DFT results

Within HSE, the Be_Ga–H_i pair in zinc blende gallium arsenide (F-43m) (remark: shallow levels aren't counted) is found to have an only stable charge of 0 e. Ge on Ga's site next to Si on Ga's site in beta-Ga2O3 (C2/m) was studied in HSE (remark: shallow levels aren't counted), where its only stable charge equals 2 e.